Simulation summary

the gas-phase dissociative electron attachment e⁻ + TaHCl → TaCl + H⁻ | ωB97M-V//ωB97X-D3(BJ) (remark: not checked against measurements; includes a large, rough spin-orbit shift; a ground state's spin is unsure) | thermochemical reaction threshold ΔE(0 K): 2.01 eV
Si(111):H with a single H on every topmost Si atom, C atom (in CHF2; bonded to H and 2 F, and to Si of the surface) of reacted CF2 (turned into CHF2 (with H from the slab, on Si)), surface coverage 0.87 nm⁻² | HSE06 ΔSCF on r2SCAN+rVV10 geometries (remark: not checked against measurements; other products may be lower) | C 1s binding energy shift relative to C bonded to 2 F in gas-phase CF₂: -5.39 eV
gaseous SiF3(OiPr), name: trifluoro(isopropoxy)silane | r2SCAN-D4//ωB97X-D3(BJ) (remark: not checked against measurements) | vertical ionization potential: 10.98 eV | adiabatic ionization energy: 10.10 eV
the reaction cyclo[CH(SiCl3)CHCHCHCH]* → cyclo[CH(SiCl2)CHCHCHCH]* + Cl* on Sc/Si-terminated ScSi(010) (axes c < a < b) | RPBE//rev-vdW-DF2 | forward barrier Ea,fwd, referenced to the adsorbed reactant: 0.25 eV | transition-state energy relative to the gas-phase reactant: -0.02 eV
SiCH₃ adsorbed on the Si-terminated TiSi(210) surface (b < c < a) | rev-vdW-DF2 | closest C(ads)–Ti(surf) contact: 2.60 Å | closest H(ads)–Ti(surf) contact: 2.08 Å | closest Si(ads)–Ti(surf) contact: 2.44 Å | shortest bond between an Si atom of the adsorbate and an Si atom of the surface: 2.50 Å | length of the longest C-H bond within the adsorbed species: 1.14 Å | C–Si bond length in the adsorbate: 1.91 Å
gas-phase dissociative ionization e⁻ + RhMe(CO)3 → RhMe(CO)2⁺ + CO + 2 e⁻ | CCSD(T)//ωB97X-D3(BJ) (remark: not checked against measurements) | thermochemical reaction threshold ΔE(0 K): 9.36 eV
W adatom on Cu(110) | transition-state theory on r2SCAN+rVV10 (remark: this method missed its lab check on barriers; the adatom is metastable, as it's lower once it enters or rearranges the surface; functionals disagree on its spin; the prefactor is assumed, and may be tenfold off) | kex per path, adatom ↔ surface atom (T = 25 °C): 6e+10 s⁻¹ | kex per path, adatom ↔ surface atom (T = 100 °C): 1.3e+11 s⁻¹
amorphous SiO2 with 4.1 Si-CH3 per nm², F atom (bonded to Hf; F-Hf 1.90 Å; one of 2 alike) of intact adsorbed HfF4, coverage 0.69 per nm² | r2SCAN ΔSCF on r2SCAN+rVV10 geometries (remark: not checked against measurements; one small patch, and a learned potential made the glass) | F 1s binding energy shift relative to F bonded to Hf in gas-phase HfF₄: -2.79 eV | initial-state contribution to the F 1s core-level shift relative to F bonded to Hf in gas-phase HfF₄: -1.92 eV | final-state relaxation contribution to the F 1s chemical shift from fluorine bonded to hafnium in the free HfF₄ molecule: -0.87 eV
hydroxyl-terminated MgO(111) with 13.1 bridging OH groups per square nanometer, Cl atom (bonded to Si; accepting 2 H bonds from O; one of 2 alike) of intact adsorbed SiCl4, surface coverage 1.09 nm⁻² | r2SCAN ΔSCF on r2SCAN+rVV10 geometries (remark: not checked against measurements; a bond of the surface opens) | Cl 2p3/2 binding energy shift relative to Cl bonded to Si in gas-phase SiCl₄: -5.29 eV | initial-state contribution to the Cl 2p3/2 core-level shift relative to Cl bonded to Si in gas-phase SiCl₄: -4.10 eV | final-state relaxation contribution to the Cl 2p3/2 chemical shift from chlorine bonded to silicon in the free SiCl₄ molecule: -1.19 eV
clean Ru(0001), reaction [C6H15O3Si]* + Ru(PhEt)(Et-chd) → [C6H15O3Si]Ru(PhEt)* + Et-chd (Ru(PhEt)(Et-chd) = (1-ethyl-1,4-cyclohexadiene)(ethylbenzene)ruthenium) at a full inhibitor layer of trimethoxy(propyl)silane (bound by Si(nPr)(OMe)3 → SiC6H15O3* + ½ H2; 1.9 per nm²), simulation cell cross-section 1.57 nm² | optB88-vdW//r2SCAN+rVV10 (remark: not checked against measurements; a spectator ligand has slipped on or left its metal) | reaction energy between isolated reactants and isolated products: 1.94 eV
hydrogen-passivated Si₀.₅Ge₀.₅(100)-2×1 surface (one H on each dimer atom), Ru atom (in C12H15Ru; bonded to H and 7 C, and to Si of the surface) of reacted (benzene)(1,3-cyclohexadiene)ruthenium (turned into C12H15Ru (with H from the slab, on Si)), surface coverage 0.82 nm⁻² | r2SCAN+rVV10 (remark: one random arrangement of the alloy; other products may be lower) | interatomic distance between bonded Ru and H atoms: 1.64 Å | minimum Ru–C bond length: 2.12 Å | largest bonded Ru–C distance: 2.57 Å | bond length between adsorbate Ru and surface Si: 2.33 Å | vertical position with respect to the top non-H surface atom prior to adsorption: 2.3 Å
amorphous multicomponent oxide with In, Ga and Zn cations in a mole ratio of 4:1:1, Ga atom (with a share of the trapped electrons; neighbours O at 1.94, 1.95, 1.97 and 2.19 Å; nearest metal In at 2.81 Å; 1.69 Å from the defect) at an O vacancy holding one H (charge -1; as H on metal; the missing O was bonded to 3 In and 1 Zn; nearest metals Ga at 1.7 Å, In at 1.7 Å, In at 2.5 Å, In at 2.9 Å and Zn at 3.2 Å) | r2SCAN meta-GGA (remark: not checked against measurements; a learned potential made the glass; metals trap two of the electrons, and in HSE06 such forms are almost never as stable as charge +1; without the cell's charged background, about 0.2 eV higher per unit of positive charge; with the core hole its sign may differ) | initial-state ΔBE(Ga 1s) vs. the Ga mean in the defect-free film: 0.21 eV | Ga 1s BE shift (initial state only, same atom, defective minus pristine): 0.23 eV
α-W, P_W defect | DFT (PBEsol) (remark: this method missed its lab check) | one third of the trace of the isotropic elastic dipole tensor, Tr(P)/3 (positive if the defect expands the lattice): -7.6 eV
single gas-phase pair of neutral Si and Sc atoms, unrestricted formalism, lowest electronic state obtained | scalar-relativistic CCSD(T) (remark: unlike r2SCAN's) | number of unpaired electrons (nα − nβ) at r = 2.2 Å: 3
gas-phase dissociative ionization e⁻ + AlEt3 → AlEt2 + C2H5⁺ + 2 e⁻ | PBE0-D3(BJ)//ωB97X-D3(BJ) (remark: not checked against measurements) | thermochemical reaction threshold ΔE(0 K): 11.25 eV
vitreous Si₄O₅N₂, one N2 molecule, site of lowest insertion energy in one supercell, nearest atom of the unperturbed glass 3.06 Å from its center, tightest contact N–O 2.93 Å, thermal motion neglected | r2SCAN+rVV10 (remark: a learned potential made the glass) | Bader charge q_mol of the molecule: -0.01 e | guest molecule bond length: 1.112 Å | maximum host-atom displacement: 0.03 Å | strain energy E_strain of the host glass: 0.01 eV
a-InGaZnO₄ cooled at a rate of 3 × 10¹² K/s, O atom (bonded to 2 In and 1 Ga; 3.89 Å from the defect) at interstitial H (charge +1; as a hydroxyl; nearest metals Zn at 2.4 Å, In at 2.6 Å, In at 2.7 Å, In at 2.8 Å and In at 2.8 Å) | r2SCAN meta-GGA (remark: such values missed their lab check; a learned potential made the glass) | ¹⁷O quadrupolar coupling constant C_Q: 5.63 MHz | asymmetry ηQ of the quadrupole coupling tensor: 0.04
monoclinic ordered Hf₀.₅Zr₀.₅O₂ (Pc, monoclinic), (F_O + Hᵢ) complex, polar orthorhombic phase, Hf and Zr in alternate (001) planes, charge +1, spin 1/2, on the O site with 1 Hf and 2 Zr at a mean 2.11 Å, about C1 symmetry, nucleus: Hf with 7 O at 2.05 to 2.24 Å, 3.4 Å from the atom with the most spin | PBEsol on HSE06 geometries (remark: this charge is never the stable one) | Voronoi spin population of the atom: 0.024 electrons
beta-Si₃N₄ (P6₃/m, hexagonal), (C_Si + V_N) complex, charge 0, spin 1/2, on the N site with 3 Si at a mean 1.73 Å, about Cs symmetry, nucleus: Si with 3 N at 1.76 to 1.79 Å, 3.34 Å from the atom with the most spin | r2SCAN on HSE06 geometries (remark: the isotropic part lacks core polarization) | Si-29 contact hyperfine constant: -21.4 MHz | anisotropic ²⁹Si hyperfine constant b (A∥ = a + 2b): -1.65 MHz
Σ9 (552)/(-1-12)[1-10] asymmetric tilt grain boundary in bcc Nb | DFT (PBEsol) (remark: not checked against measurements) | work of separation, W_sep: 4.06 J/m^2
gas-phase ligand exchange Cu(dmap)2 + SiH2Cl2 → Cu(dmap)Cl + SiH2ClOCH(CH2N(CH3)2)(CH3), dmap: 1-dimethylamino-2-propoxide | ωB97X-D3(BJ) | ΔSr(T = 298 K, P = 1 bar): 27.6 J/(mol K) | zero-point vibrational energy contribution to the heat of reaction: 4.9 kJ mol⁻¹
wurtzite GaN with Sc on 8.33% of the cation sites, (0001) film at +1% biaxial strain, one quasi-random Ga44Sc4N48 cell, single domain | DFT-LDA (remark: not checked against measurements) | C11: 326 GPa | C12: 128 GPa | C13: 107 GPa | C33: 335 GPa | C44: 91 GPa
CF₃COOH on a free-standing MoS₂ monolayer, intact molecule, surface coverage 0.72 nm^-2 | r2SCAN+rVV10 | sum of the net atomic Bader charges over the adsorbate: -0.03 e | vacuum-level change caused by the adsorbate: 0.12 eV
Ga vacancy containing extra H near the interface of amorphous Al₂O₃ on amorphous InGa₃Zn₂O₈, within non-crystalline InGa₃Zn₂O₈, 2.2 Å from interface no. 1 | HSE06 hybrid DFT (remark: one site in one model; the defect moves or rebonds away from this site; this method missed its lab check) | one third of the trace of the 17O hyperfine tensor A, atom with the most spin, charge state -1: -50.1 MHz